Computed values

crystal; space group; case; theory; remark; result
Ta₂ZnBr₆; C2/m; -; LDA; doubtful: the average over energy may be far from the value at the Fermi level itself, and can even change the other way; density of electronic states g(E) within roughly 0.4 eV on either side of the Fermi level 0.409 states/eV per atom
LaNiCu₁₁; P-1; neutral missing copper atom (VCu) (next to 9 Cu, 2 La and 1 Ni), 26-atom supercell, elemental reference states; r2SCAN+rVV10; -; defect formation energy 1.19 eV
MgZnSe2; Pmn21; -; r2SCAN+D3(BJ); -; average electron effective mass 0.17 m_e
MgPb3S4; C2/m; Sb substituting for Mg, 1 in 6; LDA; -; theoretical highest occupied to lowest unoccupied eigenvalue gap 0.000 eV
In₂SnGeTe₄; P2/m; -; r2SCAN+SOC; -; formation enthalpy -0.23 eV/atom
Au₃Bi₅Sb; P31m; -; PET-OMat-S (machine-learned potential); -; bulk modulus K 59 GPa
Bi3InS6; Cm; I substituting for S (site 3 of 6), 1 in 18; rVV10; -; substitution energy E_sub 0.40 eV
ZnV₂O₄; I4₁/amd; zinc-site arsenic (As_Zn), 1 of 4 replaced; HSEsol; not the ground state; "density of electronic states g(E) within roughly 0.4 eV on either side of the Fermi level 0.000 states/eV per atom; net spin magnetisation per cell 17 μB; largest single-site spin moment (m_max) 1.899 μB"
Cu₂SiTe₄; P-42m; -; r2SCAN+SOC; -; density of electronic states g(E) within roughly 0.4 eV on either side of the Fermi level 0.608 states/eV per atom
PdZrAs₂; P4/nmm; (100) surface plane, 9.7 Å thick layer; HSE06; -; density of electronic states g(E) within roughly 0.2 eV on either side of the Fermi level 0.364 states/eV per atom
AgGaS₂ (silver thiogallate); Pna2₁; (010) surface plane, 11.9 Å thick layer; PBEsol; -; electron affinity χ 4.34 eV
Mg₂SeTe; P4/mmm; (110) surface plane, 17.1 Å thick layer; mBEEF; -; IP 5.54 eV
Sn2GeSi11; Cm; Pb substituting for Sn (site 1 of 2), 1 in 6; r2SCAN+rVV10; -; theoretical highest occupied to lowest unoccupied eigenvalue gap 0.047 eV
TiMo; Pmmn; (010) surface plane, 14.1 Å thick layer; PET-OMAD-S (machine-learned potential); -; surface formation energy 2.70 J/m^2
PdNi4Cu4; I4/mmm; (001) surface, 7.1 Å film; r2SCAN; -; surface formation energy 2.00 J/m^2
WMo₃Se₅Te₃; Pm; neutral selenium self-interstitial (Seᵢ), 24-atom supercell, elemental reference states; r2SCAN+rVV10; doubtful: the cell, or its vacuum, may be too small for this result; defect formation energy 2.45 eV
CuSn2; Pnma; (001) surface, 5.9 Å film; HSE06; -; WF 4.41 eV
HfFeGe; I4/mmm; -; r2SCAN; -; volume per atom 15.9 Å^3/atom
LaScPtNiZn₄; Amm2; -; LDA; -; density of electronic states g(E) within roughly 0.4 eV on either side of the Fermi level 0.527 states/eV per atom
Rb₂TeBrCl₃I₂; Cm; -; AM05; -; hole effective mass mh* harmonically averaged over directions 1.315 m_e
Sc4PdNi3; R-3m; Ag substituting for Pd, 1 in 4; PET-MAD-S 1.6 (machine-learned potential); -; substitution energy E_sub 1.37 eV
In₂Al₃P₃As₂; Imm2; (100) surface plane, 8.1 Å thick layer; r2SCAN; -; IP 5.58 eV
ScOF (scandium oxyfluoride); Pnma; oxygen-site nitrogen (NO), 1 of 16 replaced; MACE-MPA-0+D3(BJ) (machine-learned potential); -; substitution energy E_sub 4.36 eV
Ti₃FeRh₂; P4/mmm; (110) surface plane, 4.1 Å thick layer; HSE06; doubtful; density of electronic states g(E) within roughly 0.2 eV on either side of the Fermi level 0.559 states/eV per atom
RuS; P4/nmm; sheet, 1 layer; rVV10; -; cleaving energy 0.49 J/m^2
CaRhZn; Pnma; -; r2SCAN+rVV10; -; density of electronic states g(E) within roughly 0.4 eV on either side of the Fermi level 0.406 states/eV per atom
InGaAlP₃; Cmc2₁; -; GAM; -; average electron effective mass 0.24 m_e
ScPdNiGa; F-43m; -; HSE06; doubtful: it includes the strain energy of another functional's geometry; formation enthalpy -0.80 eV/atom
Ge₅Si₂; Imma; neutral missing silicon atom (VSi), 28-atom simulation cell, Si-rich chemical potentials; WC; doubtful: a label or description may not fit the structure that was computed; defect formation energy 2.07 eV
MgBeSe₂; I-42d; selenium-site arsenic (AsSe), 1 of 16 replaced; mBJ; -; "net spin magnetisation per cell 1 μB; largest single-site spin moment (m_max) 0.365 μB"
WCr₄Al; F-43m; chromium-site manganese (MnCr), 1 of 16 replaced; r2SCAN; -; "a-axis length 6.713 Å; mean dopant–neighbour distance over the 6 closest atoms 2.371 Å; ΔV/V (per-atom volumes) -0.336 %"
Rh₂CoAl₄; P4/mmm; neutral interstitial argon (Arᵢ), 28-atom supercell, elemental reference states; HSE06; doubtful: it includes the strain energy of another functional's geometry; defect formation energy 5.33 eV